Calculated properties

rhombohedral GeSb2Se2Te2 (space group R-3m, #166), at 2 gigapascals by revTPSS -> electronic DOS in a window of about ±0.2 eV centered on the Fermi energy 0.451 states/eV per atom
hexagonal ordered Ta0.5Nb0.5N (space group P-6m2, #187) by PBE -> electronic DOS in a window of about ±0.2 eV centered on the Fermi energy 0.194 states/eV per atom, Fermi-surface average of vF 4.283 10⁵ m/s
tetragonal RuMnGa2 (space group P4/mmm, #123), at 6 gigapascals by PBE -> electronic DOS in a window of about ±0.2 eV centered on the Fermi energy 0.542 states/eV per atom, Fermi-surface average of vF 3.895 10⁵ m/s, spin polarization around the Fermi energy -34.34 %
tetragonal ZrSnSe4 (space group P-4m2, #115) by LAK -> electronic DOS in a window of about ±0.2 eV centered on the Fermi energy 0.129 states/eV per atom